Calculated properties

tetragonal CsFeTi2Te2 (cesium iron titanium telluride) [P4/mmm] was studied in r²SCAN (remark: the magnetic order is undecided), where its maximum atomic magnetic moment μ_max equals 1.95 μ_B, its magnetic polarization J equals 0.03 T and its absolute value of the spin polarization at E_F equals 42 %.
monoclinic NaCaSiO3(OH) [P21] was studied in r²SCAN, where its magnetic moment equals 0.0 Bohr magnetons per atom.
rhombohedral ordered Ba0.5Ca0.5TiO3 [R3m] was studied in r²SCAN, where its magnetic moment equals 0.0 Bohr magnetons per atom.
tetragonal ScWC (scandium tungsten carbide) [P4/nmm] was studied in GGA-PBE, where its mass density equals 9.59 g/cc, its E_coh equals 6.57 eV/atom and its N(E_F) equals 0.78 per eV per atom.
Within r2SCAN+U, tetragonal La2ThI2Br5 [I4/mmm] is found to have a mass density of 5.92 g/cc and a N(E_F) of 0.482 per eV per atom.
Within r²SCAN, tetragonal LiNi2N (lithium nickel nitride) [P4/mbm] is found to have a mass density of 4.59 g/cc, an E_hull (compound itself excluded from the hull) of 58 meV atom⁻¹, an E_coh of 4.09 eV/atom and a N(E_F) of 0.42 per eV per atom.
Within r2SCAN+rVV10, tetragonal Mn2NiP (manganese nickel phosphide) [P4/nmm] is found to have a V/N of 11 A^3/atom.
hexagonal Ba3CrS5 (barium chromium sulfide) [P63/mcm] was studied in r²SCAN, where its magnetic moment equals 0.0 Bohr magnetons per atom.